| Crystal | Symmetry | System | Functional | Remark | Formation enthalpy [eV atom⁻¹] |
|---|---|---|---|---|---|
| tetragonal Sc2TaNbRu4 | P4/mmm | 1 + 1 superlattice | SevenNet-l3i5 (machine-learned potential) | - | -0.58 |
| trigonal Ta2SnSiC4 | P3m1 | 2 + 2 superlattice | GGA-PBE | doubtful: it includes the strain energy of another functional's geometry | 0.34 |
| hexagonal AuPbO2 | P6_3/mmc | - | SevenNet-0 (machine-learned potential) | - | -0.63 |
| orthorhombic FeCoPdNi | Pmmm | - | LDA | doubtful: it includes the strain energy of another functional's geometry | 0.02 |
| Ta2Nb4C3N3 | Pc | 2 + 2 superlattice | GGA-PBE | - | -0.72 |
| monoclinic Sn4S4SeTe3 | Cm | - | r²SCAN | doubtful: it includes the strain energy of another functional's geometry | -0.33 |
| tetragonal HgAs2 | I4_122 | - | PET-OMAD-S (machine-learned potential) | - | 0.06 |
| tetragonal Ba2Cd2BiAsF2 | P4mm | 1 + 1 superlattice | PET-MAD-S 1.6 (machine-learned potential) | - | -2.03 |
| tetragonal W3Re | P4_2/mmc | - | MACE-MPA-0 (machine-learned potential) | - | 0.16 |
| rhombohedral HgHfO3 | R-3c | - | GGA-PBE | - | -2.20 |
| trigonal Y2Nb2N4SeS | P3m1 | 2 + 2 superlattice | GGA-PBEsol | - | -1.46 |
| trigonal TiNbC | P3m1 | - | RPBE | doubtful: it includes the strain energy of another functional's geometry | -0.59 |
| ZrScRu6C2 | P4/mmm | 1 + 1 superlattice | SevenNet-0 (machine-learned potential) | - | -0.34 |
| trigonal Li2ZnO2 | P-3m1 | - | GGA-PBEsol | - | -1.70 |
| SbNbC2 | - | atomically thin sheet | LDA | - | 0.72 |
| cubic Li2Zn3Te4 | P-43m | - | PBEsol+D3(BJ) | doubtful: it includes the strain energy of another functional's geometry | -0.52 |